Computed values

We ran GGA-PBEsol on Y3Ag2Al in C2/m and found that its bulk modulus B is 73 GPa.
We ran MACE-MPA-0 (machine-learned potential) on the Rh-In-Bi compound RhInBi in F-43m, cubic and found that its E<sub>form</sub> is -0.25 eV per atom.
We ran HSE on Cr substituting for Ti in LiNbO3-type TiMgO<sub>3</sub> (1 out of 8) (remark: doubtful) and found that its calculated max. energy gap near E<sub>F</sub> is 2.539 eV. As measured, undoped TiMgO3 (R-3) has a band gap of 3.7 eV (298 K).
We ran r2SCAN+D3(BJ) on Ga<sub>4</sub>In<sub>2</sub>Te<sub>5</sub>Se in Cm, monoclinic and found that its conduction-band effective mass is 0.21 m_e.